Calculated properties

InGaSSe in P-6m2, uniaxially strained by -3% along [0001], zero transverse strain by GW (G0W0@PBE) → calculated band-gap energy 1.16 eV
Be2Zn2S3Se in P3m1 by GW (G0W0@PBE) → calculated band-gap energy 3.24 eV
GaAlAs2 in Cm by HSE06@PBE → calculated band-gap energy 1.69 eV
V2GeO4F2 in Pnma by DFT-PBEsol → calculated band-gap energy 0.00 eV